Formula & Space group & Case & Method & Remark & Result \\
\hline
lithium indium gallium telluride (Li2InGaTe4) & I-4 & - & PET-OMat-S (machine-learned potential) & - & bulk elastic modulus 25 GPa \\
CdHgZn5S7 & R3m & - & LDA & doubtful: it includes the strain energy of another functional's geometry & E_f -0.73 eV atom⁻¹ \\
intermetallic NbNiCuIn & F-43m & - & PET-OMat-S (machine-learned potential) & without LO-TO splitting & top zone-centre optical mode 181 cm-1 \\
GaAl4As3Sb2 & R3m & - & PBEsol & - & speed of sound (shear waves, polycrystal) 2.869 km s⁻¹; θ_D^el 324.1 K \\
intermetallic AuAg3In2 & Pm & - & r2SCAN+rVV10 & - & density of states within about 0.2 eV of the Fermi energy 0.235 states/eV per atom \\
GaB2N2P & I-4m2 & +1.2% biaxial strain in the (001) plane & PBEsol & doubtful & lattice contribution to the c-axis thermal conductivity at 300 K 19.61 W/(m·K) \\
HfZr2GeO8 & Cmm2 & - & GW (G0W0@r2SCAN) & - & calculated band-gap energy 4.20 eV \\
Cd2Be3S2Te3 & R3m & - & r2SCAN & - & E_f -0.53 eV atom⁻¹ \\